Compound  Space group  Case  Theory  Remark  Result  experimental value
orthorhombic tridymite (SiO2)  C2221  biaxially strained by +2% in the (100) plane  r²SCAN  -  E_strain 3.356 meV/atom; average in-plane normal stress (+ tensile, − compressive) 1.752 GPa  -
Ti6Mo2CuNi3  I4mm  -  r²SCAN  -  E_f -0.23 eV atom⁻¹  -
WAu5  Cmmm  -  PBEsol  -  softest optical mode frequency at q = 0 (negative if unstable) 59.75 1/cm  -
K2GeCl6  I4/m  shear strain of +3% between the [100] and [001] directions  GW (G0W0@PBEsol)  -  computed band gap 4.60 eV  -
Ge  -  -  LDA  -  K0 72 GPa  bulk modulus 76.8 GPa
Zn4S3Te  R3m  uniaxially strained by -1.5% along [0001]  LDA  -  computed band gap 0.27 eV  -
ScInAl2N4  C2/m  +0.8% biaxial strain in the (100) plane  PET-OMat-S (machine-learned potential)  -  average volume per atom 10.5 Å³/atom  -
Ti4ZnC2Sb  P-6m2  -  BLYP  doubtful: it includes the strain energy of another functional's geometry  E_f -0.63 eV atom⁻¹  -